First-principles data

| compound | system | functional | remark | result |
|---|---|---|---|---|
| reaction Mo(NH2)(Cp)* + H* → Mo(NH2)* + CpH* on Mo/N-terminated β-Mo2N(001) | - | harmonic transition-state theory on r2SCAN+rVV10//rev-vdW-DF2 | the same calculation in rev-vdW-DF2 missed its lab check on barriers; only an estimate, as no saddle converged | log10 of the forward rate coefficient in s⁻¹ per surface site at 200 °C, for unit coverages of the reactants -13.0; log10 of the forward rate coefficient in s⁻¹ per surface site at 300 °C, for unit coverages of the reactants -8.5; log10 of the forward rate coefficient in s⁻¹ per surface site at 400 °C, for unit coverages of the reactants -5.3; log10 of the reverse rate constant in s⁻¹ at 300 °C, per site at unit coverages -0.7 |
| free-standing (01-11) film of 6 cation layers cut from hexagonal (P-3m1) La2O3 | 3.9 x 3.9 x 6.1 Å reference cell for hkl, uncovered surfaces | one-shot HSE06 on r2SCAN+rVV10 orbitals and geometries | not checked against measurements; the k-mesh can miss a band edge | ionisation potential averaged over the two faces 5.77 eV; mean electron affinity of the two faces 1.01 eV; computed E_gap (counting any surface states) 4.76 eV |